Q: What does G₀W₀@r2SCAN give for Ca(OH)I (Pnma)?
A: The calculated difference between the direct and fundamental G0W0 band gaps without excitonic effects is 0.00 eV.

Task: estimate the G₀W₀@r2SCAN result for PbI2 (R3m).
Answer: calculated difference between the direct and fundamental G0W0 band gaps without excitonic effects 0.27 eV

Q: What does G₀W₀@r2SCAN give for SnGeO3 (R-3)?
A: The calculated difference between the direct and fundamental G0W0 band gaps without excitonic effects is 0.90 eV.